1. α-cristobalite SiO2(101) with a single-silanol density of 4.9 × 10^14 cm⁻², etch step (*O)2(*S)SiF + CH3F(g) → (*O)(*S)SiF2 + *OCH3 (CH3F breaking the Si-O back bond; S in place of one of the site's O neighbours), 1.63 nm² surface cell: rev-vdW-DF2//r2SCAN+rVV10 (remark: not checked against measurements) reaction energy referenced to the separated reactants 0.46 eV
2. (2×2)-O/Ru(0001) (0.25 ML, hcp hollow), C atom (bonded to 3 H and C; one of 2 alike) of intact adsorbed Ru(EtCp)2, adsorbate coverage of 0.99 per nm²: r2SCAN+rVV10 interatomic distance between bonded C and H atoms 1.09 Å, bonded C–C distance 1.53 Å, height along the surface normal, measured from the adsorbate-free slab's topmost heavy atom 3.2 Å
3. Co(0001) (clean surface), C atom (in C6H15NSi; bonded to H, N and 2 C; one of 2 alike) of reacted SiH3(NiPr2) (split into C6H15NSi (on Co) and 2 × H (on Co)), adsorbate coverage of 1.19 per nm²: RPBE ΔSCF on r2SCAN+rVV10 geometries (remark: not checked against measurements; other products may be lower; the hole is probably overscreened in this small cell) core-level C 1s binding-energy shift (relative to C bonded to H, N and 2 C in gaseous SiH3(NiPr2), after adding the adsorbate-free surface's work function) -0.53 eV
4. monoclinic β polymorph of Ga2O3 (C2/m) with Ga-site Al doping (site fraction 4.17%, dopant density 1.6×10²¹/cm³), neutral impurity under periodic boundary conditions, site surrounded by 6 O, site-symmetry group m (Cs), cell held at the undoped r2SCAN lattice, without spin-orbit coupling: HSE06 on r2SCAN geometries (remark: not checked against measurements; another form is close in energy, and other methods may prefer it) CB velocity ratio (doped/undoped, corrected for zone folding, at the EF expected for 1 e⁻ per dopant) 0.99, conduction-band spectral weight after unfolding, at the energy one electron per impurity atom would reach 99 %, Al contribution to the conduction band at the energy reached by filling it with one electron per dopant 0.7 %, replaced-atom character of the undoped conduction band at the energy corresponding to a filling of one electron per dopant 2.1 %
5. gas-phase reaction SiPh(OMe)3 → Si(OMe)3 + Ph: a collision-limit estimate on CCSD(T)//PBE0-D3(BJ) (remark: not checked against measurements) log10 of the upper limit to the high-pressure-limit rate constant (s⁻¹) at 200 °C -29.8, log10 of the upper limit to the high-pressure-limit rate constant (s⁻¹) at 300 °C -21.2, log10 of the upper limit to the high-pressure-limit rate constant (s⁻¹) at 400 °C -15.1
6. the aqueous cleavage of the Si-O bond of Si(C2H5)(OH)2-OSiH3 (a cluster model of a low-k film or a silane's monolayer) by water (helped by H3PO4), 3 further explicit waters, etchant at 1 mol/L, associative path: PBE0-D3(BJ)/SMD//B3LYP-D4 (remark: this method missed its lab check; the change with temperature is unreliable) log10 of the per-bond transition state theory rate in s⁻¹ at 80 °C in 1 M etchant -3.1, log10 of the per-bond transition state theory rate in s⁻¹ at 160 °C in 1 M etchant -2.4
7. NaCl-type ZrP: PBEsol (remark: not checked against measurements) λ 0.652, electron–phonon transport coupling parameter 0.946, ω_log 17.6 meV
8. hydroxylated monoclinic HfO2(-111), with 2.3 terminal OH and 2.3 bridging OH per nm², band of the O-H stretch of hydrogen-bonded OH bonded to two Hf (the lower in wavenumber of 2 such; one mode per cell) at the reacting site before the step (O)2HfCl2* + H2O → (O)2HfCl(OH)* + HCl (earlier: HfCl4 binds at O-H and loses Cl as HCl, then the grafted group loses Cl as HCl to another O-H), 1.3 nm² cell: rev-vdW-DF2 (remark: such values missed their lab check in r2SCAN+rVV10) band position (harmonic approximation) 3032 cm⁻¹
9. cyclo[CCHCHCHCH](ads) + O(ads) → cyclo[CCCHCHCH](ads) + OH(ads) on Mo(110): rev-vdW-DF2 d(C–H) at the transition state for the bond being cleaved 1.54 Å, dTS(H-O), forming bond 1.21 Å, modulus of the imaginary harmonic frequency of the transition structure on a rigid slab 1379 cm⁻¹, net Bader charge on the adsorbate in the activated complex -1.98 e, ZPE correction to the forward barrier -0.12 eV
10. diamond cubic Si [Fd-3m], Tc on Si's site, in its lowest form at each charge: HSE06 relaxation volume for q = +1, EF at the VBM 3.0 Å³, relaxation volume for q = +1, EF at the CBM 0.2 Å³, slope of defect formation energy vs. (001) biaxial tensile strain, charge state +1, Fermi level at VBM -23 meV/%, linear coefficient of E_f(ε) for uniaxial stress in the [110] direction, ε > 0 in tension, charge state +1, εF at the VBM -11 meV/%
11. InGaZnO4 quenched into the amorphous state at 270 K ps⁻¹, O atom (bonded to 1 In, 1 Ga and 2 Zn; 2.78 Å from the defect) at an O vacancy holding two H (charge +2; as one H on metal and a hydroxyl; the missing O was bonded to 1 In, 1 Ga and 2 Zn; nearest metals Ga at 1.8 Å, Zn at 2.1 Å, In at 2.3 Å, Zn at 2.5 Å and Zn at 3.3 Å): LAK on r2SCAN geometries (remark: such values missed their lab check; a learned potential made the glass; the sign means little, as η is near 1) ¹⁷O quadrupole coupling C_Q (eQV_zz/h) 2.83 MHz
12. β-Si3N4(0001) with 6.0 Si-H and 6.0 NH per nm², reaction Si-H* + aniline → Si-NHPh* + H2, 1.50 nm² cell: r2SCAN+rVV10 (remark: this method missed its lab check on barriers) activation barrier from the adsorbed state 2.32 eV, apparent barrier (transition state vs. separated reactants) 1.69 eV
13. α-quartz GeO2 [P3121], vacancy of O next to interstitial H, in its lowest form at each charge: HSE06 (remark: not checked against measurements) formation enthalpy change ΔHf of the defect (q = -1, EF = E_VBM) at -1.5% hydrostatic volumetric strain -42 meV, formation enthalpy change ΔHf of the defect (q = -1, EF = E_VBM) at +1.5% hydrostatic volumetric strain 44 meV, ΔE_form (-2% biaxial strain, (001) plane, q = -1, EF at VBM) -54 meV, ΔE_form (+2% biaxial strain, (001) plane, q = -1, EF at VBM) 47 meV, strain-induced shift in formation energy for the lowest-energy defect orientation, uniaxial stress along [100], -1% strain, q = -1, EF = E_VBM -13 meV, strain-induced shift in formation energy for the lowest-energy defect orientation, uniaxial stress along [100], +1% strain, q = -1, EF = E_VBM -11 meV
14. C at the Σ5 (001) twist grain boundary in fcc Cu, one solute atom per 0.64 nm²: PBEsol (remark: only its sign in r2SCAN was checked against measurements) free-surface minus interface segregation energy per solute atom (Rice-Wang, negative = embrittling), with the most stable site on either fracture surface -0.23 eV
15. non-crystalline Al2O3, reaction Al-O + HF → Al-F + H-O of one molecule with one Al-O bond, for one 1.68 Å Al–O bond selected for low product energy, attacked Al coordinated by 4 O, leaving O by 2 Al, Al–O–Al angle 125°: r2SCAN+rVV10 (remark: this method missed its lab check on reaction energies; a learned potential made the glass; other bonds change too; the search is unsure in glasses with a metal; the molecule falls apart with no barrier; the attacked bond doesn't fully break) reaction energy relative to the gas-phase molecule and the pristine glass (negative = exothermic) -1.59 eV
16. gaseous O3⁺, doublet, much stretched, cation of: ozone: ωB97X-D3(BJ) (remark: DFT may falsely share the charge between the ion's pieces) harmonic wavenumber of normal mode 1 of 3 in order of increasing frequency 221 cm⁻¹, harmonic wavenumber of normal mode 2 of 3 in order of increasing frequency 348 cm⁻¹, harmonic wavenumber of normal mode 3 of 3 in order of increasing frequency 1812 cm⁻¹
17. *C6H6 + *O → *cyclo[CCHCHCHCHCH] + *OH on the (111) facet of Ir: r2SCAN+rVV10//rev-vdW-DF2 (remark: not checked against measurements) reaction energy for separately adsorbed reactants and products 0.76 eV
18. gaseous P(NCO)3⁺, doublet, cation of: tris(isocyanato)phosphine: ωB97X-D3(BJ) r(P-N) (center to ligand) 1.612 Å, θ_min(N–P–N) 109 °, largest nitrogen–phosphorus–nitrogen bond angle 110 °
19. aqueous-phase [MoO2(C9H6NO)(OH)(H2O)], distorted octahedral, singlet, ligand bound by 1 phenolic O and 1 ring N; ligand, in any protonation state: 8-hydroxyquinolinate: B3LYP-D4/C-PCM with no outer waters highest ν_harm 3830 cm⁻¹
20. amorphous In-Ga-Zn oxide (In:Ga:Zn = 2:1:1), O atom (bonded to 3 In and 1 Zn at 1.96 to 2.26 Å), defect-free, quenched sample 2: LAK on r2SCAN geometries (remark: such values missed their lab check; a learned potential made the glass) ¹⁷O quadrupole coupling C_Q (eQV_zz/h) 2.13 MHz
21. AlH(CH3) adsorbed on the Al-terminated Al3Ti(110) surface: rev-vdW-DF2 (remark: this method missed its lab check) ΔEf vs. Al(s) and CH4(g) -0.17 eV
22. gas-phase reaction RuF3 + NH3 → RuF2(NH2) + HF: CCSD(T)//PBE0-D3(BJ) (remark: not checked against measurements; the saddle lies below the separated products; the reactants first form a complex; the products need a change of spin; the barrier from the reactants' complex may be much higher) enthalpy of activation at 298 K (one step, relative to separated reactants) -51.5 kJ/mol
23. the gas-phase reaction Ru(dmbd)(CO)2 + Si(OH)(NH2)3 → RuH(OSi(NH2)3)(dmbd)(CO)2, second reactant: a molecular model of a silanol on nitride; surface modeled: silicon nitride; dmbd: 2,3-dimethylbutadiene: ωB97X-D3(BJ) (remark: the new group bends back onto the metal, which a surface may not allow; the path may end in a higher isomer of the product) Hirshfeld partial charge on Ru in the reaction product 0.33 e
24. Hf0.5Zr0.5O2 in the tetragonal P42/nmc phase with 12.5% gadolinium and 12.5% niobium substitution on the cation sublattice, fully relaxed, single Hf12Zr12Gd4Nb4O64 SQS: r2SCAN+rVV10 (remark: this method missed its lab check) relative energy with respect to the ferroelectric Pca2_1 phase -16.7 meV per formula unit